With LDA, we obtain for Sc-doped polar orthorhombic ZrO$_2$ (Pca2₁) with Sc on 6.25% of cation sites and charge-compensating vacancies on 1.56% of O sites (stress-free, one Zr$_{30}$Sc$_2$O$_{63}$ SQS, monodomain, 1 = long axis, 3 = polarization direction with fluorite as the nonpolar reference) (remark: not checked against measurements) an elastic stiffness C$_{44}$ of 79 GPa, an elastic stiffness C$_{55}$ of 85 GPa and an elastic stiffness C$_{66}$ of 118 GPa.